Computed values

compound  case  theory  remark  isotropic ¹⁷⁷Hf hyperfine coupling a [MHz]  axial ¹⁷⁷Hf hyperfine coupling b (A∥ = a + 2b) [MHz]
baddeleyite-type HfO$_2$  silver dopant on a hafnium site (AgHf), charge +2, spin 1/2, about C1 symmetry, nucleus: Hf with 7 O at 2.01 to 2.28 Å, 2.2 Å from the atom with the most spin, mean of 2 alike  HSE06 hybrid DFT  the isotropic part lacks core polarization  -15.0  0.76